Calculated properties

* intermediate 2 of the HF₂⁻-induced Si-Si bond cleavage of Si(OH)₃-Si(SiH₃)₃, a cluster model of silicon, in water, 3 further explicit waters, etchant at 1 mol/L, associative path; at this point: with the bond broken and a new group on the center: B3LYP-D4/C-PCM Si–Si distance to the leaving group 4.102 Å, d(Si–F) of the new bond 1.612 Å, angle between the newly bound group and the leaving group at the reaction center 90 degrees
* the first transition state in the aqueous oxidation of the Si-Si bond of Si(OH)3-SiH2SiH3 (a cluster model of silicon) by HO2⁻, 3 further explicit waters, etchant at 1 mol/L, multistep oxidation; at this point: Si-O forms: B3LYP-D4/C-PCM Si–Si distance to the leaving group 2.335 Å, imaginary-mode frequency ν_i (magnitude) 129 cm^-1, incipient Si–O bond length 2.379 Å, angle between the incoming and leaving groups at the reaction center 75 degrees
* second transition state of Si-Si bond rupture in Si(SiH₃)₃-SiH₃, modelling silicon, by NH₂O⁻(aq), 3 further explicit waters, etchant at 1 mol/L, associative path; at this point: Si-Si breaks: B3LYP-D4/C-PCM Si–Si distance to the leaving group 3.498 Å, imaginary-mode frequency ν_i (magnitude) 119 cm^-1
* TS1 for HF-induced cleavage of the Si-Si bond of the Si cluster model Si(SiH₃)(OH)₂-SiH₃ in water, 1 further explicit water, etchant at 1 mol/L, associative path; at this point: Si-F forms and 2 H transfers: B3LYP-D4/C-PCM Si–Si distance to the leaving group 2.345 Å, imaginary-mode frequency ν_i (magnitude) 209 cm^-1, incipient Si–F bond length 1.967 Å, angle between the incoming and leaving groups at the reaction center 82 degrees
* intermediate of HO₂⁻-mediated oxidation of the Si–Si bond of SiH(SiH₃)₂–SiH₃, a cluster model of silicon, in water, no further explicit waters, etchant at 1 mol/L, multistep oxidation; at this point: adduct: B3LYP-D4/C-PCM Si–Si distance to the leaving group 2.358 Å, d(Si–O) of the new bond 1.860 Å, angle between the newly bound group and the leaving group at the reaction center 87 degrees
* first transition state in the aqueous oxidation of the Si-Si bond of SiF₃-SiH₃ (a cluster model of silicon) by HO₂⁻, 3 further explicit waters, etchant at 1 mol/L, multistep oxidation; at this point: Si-O forms and 2 H transfers: B3LYP-D4/C-PCM Si–Si distance to the leaving group 2.327 Å, imaginary-mode frequency ν_i (magnitude) 135 cm^-1, incipient Si–O bond length 2.268 Å, angle between the incoming and leaving groups at the reaction center 84 degrees
* third transition state in the aqueous cleavage of the Si-Si bond of Si(OH)F-Si on an edge of a ten-atom cage cut from silicon and capped with H, as on a (100) face (a cluster model of silicon) by NH2O⁻, 3 further explicit waters, etchant at 1 mol/L, associative path; at this point: H transfer: B3LYP-D4/C-PCM Si–Si distance to the leaving group 4.146 Å, imaginary-mode frequency ν_i (magnitude) 1104 cm^-1
* second intermediate of Si-Si bond cleavage by F⁻ in water, computed on the Si(SiH₃)F₂-SiH₃ cluster model of silicon, 2 further explicit waters, etchant at 1 mol/L, associative path; at this point: with the bond broken and a new group on the center: B3LYP-D4/C-PCM Si–Si distance to the leaving group 4.319 Å, d(Si–O) of the new bond 1.963 Å, angle between the newly bound group and the leaving group at the reaction center 85 degrees